Simulation summary

ferroelectric orthorhombic HfO2, Ti at an interstitial site / G0W0 from r²SCAN + r²SCAN relaxation energies (remark: a lower state may be missing; less sure for a partly filled d or f shell; an unsure finite-size correction; the host's gap may be too narrow; not converged with the cell's size; not checked against measurements) / E(+3/+4) - E_VBM: 2.77 eV